Calculated properties

At the DFT (r2SCAN) level, Y$_{2}$Ni$_{4}$AlSi$_{3}$ in P-4m2, #115 (+0.8% isotropic strain within the (001) plane) shows an energy difference ΔE with respect to the unstrained lattice of 1.077 meV/atom and a mean in-plane stress (negative in compression) of 1.561 GPa.
At the DFT (r2SCAN) level, SrPbGe$_{2}$O$_{6}$ in Fm-3m, #225 (uniaxial strain ∥ [111]: +1.5%) shows an energy difference ΔE with respect to the unstrained lattice of 2.810 meV/atom and a uniaxial stress (tension positive) of 5.351 GPa.
According to DFT (PBEsol), Cu2CdSnTe4 in I-42m (+3% uniaxial strain along [100], other dimensions held) has an energy difference ΔE with respect to the unstrained lattice of 5.205 meV/atom and a uniaxial stress (tension positive) of 1.919 GPa.
At the hybrid DFT (HSE06) level, Zn7Cu in Fmmm (-4.5% biaxial strain in the (010) plane, other dimensions held) shows an energy difference ΔE with respect to the unstrained lattice of 37.26 meV/atom and a mean in-plane stress (negative in compression) of -9.543 GPa.
At the MACE-MPA-0 (machine-learned potential) level, Ca$_{2}$Nb$_{2}$O$_{7}$ in C2/m, #12 (-1% isotropic strain within the (001) plane) shows an energy difference ΔE with respect to the unstrained lattice of 0.993 meV/atom and a mean in-plane stress (negative in compression) of -0.965 GPa.
At the WC level, CdZn3SnO6 in R3m (+6.75% shear strain between [1-100] and [0001]) shows an energy difference ΔE with respect to the unstrained lattice of 5.778 meV/atom and a σ$_{shear}$ of 2.188 GPa.
According to BEEF-vdW, Hg$_{5}$Se$_{4}$Te in P3m1, #156 (uniaxial strain ∥ [0001]: -0.5%) has an energy difference ΔE with respect to the unstrained lattice of 0.121 meV/atom and a uniaxial stress (tension positive) of -0.237 GPa.
At the GFN1-xTB (tight binding) level, In$_{8}$As$_{7}$Sb in P-4m2, #115 (+3.6% isotropic strain within the (001) plane) shows an energy difference ΔE with respect to the unstrained lattice of 7.838 meV/atom and a mean in-plane stress (negative in compression) of 1.207 GPa.